At the PBEsol level, CaCo4Sn6 [I-42m] shows a density of states within about 0.4 eV of the Fermi energy of 0.490 states/eV per atom, a shear modulus (VRH average) of 62.66 GPa, a Hill-averaged Young's modulus of 158.0 GPa, an elastic constant C11 of 205.9 GPa, an elastic constant C12 of 43.34 GPa and an elastic constant C13 of 71.98 GPa.